Crystal & Space group & Case & Method & Remark & Result \\
\hline
NbTaPbO$_{6}$ & P$\bar{1}$ & P-1 order with 67% unlike pairs & r²SCAN & doubtful & harmonic average of the effective mass of holes over crystal directions 0.735 m_0 \\
Cu$_{2}$BeSiS$_{4}$ & I$\bar{4}$2m & - & HISS & - & computed band-gap energy 3.3 eV \\
NiIrMo$_{2}$Si$_{2}$ & F$\bar{4}$3m & at 8 GPa & r²SCAN & - & volume 15 A^3/atom \\
MoWS$_{2}$Se$_{2}$ & P$\bar{6}$m2 & - & rev-vdW-DF2 & - & electron effective mass 0.64 m_0 \\
Sn$_{2}$Ge$_{3}$ & R3m & - & r²SCAN & - & volume 28 A^3/atom \\
C12H10Cl2HgN2O4 & P-1 & - & r2SCAN+D3(BJ) & - & electron effective mass 5.37 m_0 \\
Co$_{4}$WNb$_{5}$ & P4/mmm & +0.75% uniaxial strain along [001] & HISS & - & computed band-gap energy 0.0 eV \\
PtNiRu$_{4}$Ta$_{2}$ & P4/mmm & - & r²SCAN & - & ΔE$_{f}$ -0.4 eV per atom \\